{"compound": "clean NiAl(110)", "system": "C atom (bonded to 3 H and C; 3.7 Å above the adsorbate-free surface's top heavy atom) of intact adsorbed iPrOH, at a coverage of 1.08/nm²", "method": "RPBE ΔSCF on r2SCAN+rVV10 geometries", "remark": "not checked against measurements; the hole is probably overscreened in this small cell", "core-level C 1s binding-energy shift (relative to C bonded to 3 H and C in gaseous iPrOH, a mean over 2 such atoms, after adding the adsorbate-free surface's work function) [eV]": -0.46}
{"compound": "the reaction MoOCl4* → MoCl4* + O* on Si-terminated tetragonal MoSi2(112) precovered with 6.5 CH3 per nm²", "system": "1.24 nm² cell", "method": "RPBE//rev-vdW-DF2", "remark": "the layer has a lower arrangement that the search missed; the saddle has no imaginary mode on a rigid slab; the surface itself rearranges; the layer rearranges into a higher form than its reference, and a lower one may exist; may include a further rebuilding of the surface; any barrier to entering the layer is left out", "ETS relative to the gas-phase reactant [eV]": 2.51}
{"compound": "(110) surface of copper, initially bare, with 11.2 sulfur atoms added per square nanometer", "system": "recoil ejection of S from the surface, 6.542 eV S recoil perpendicular to and away from the surface, outermost site, 4 S–Cu surface bonds, cell area 0.72 nm², 0 K, one run", "method": "r2SCAN molecular dynamics", "local magnetic moment in the atomic spheres of the S at 104.25 fs [Bohr magnetons]": 1.06}
{"compound": "m-ZrO2", "system": "(N_O + Ga_Zr) complex, charge +4, at a 3-fold site of O, C1 symmetry, local vibrational mode: the 2nd highest of 3, mainly a stretch of O-N", "method": "RPBE at r2SCAN's lattice", "remark": "its lab check passed, but had no case like this; the structure may be metastable in r2SCAN", "harmonic wavenumber [cm-1]": 1276}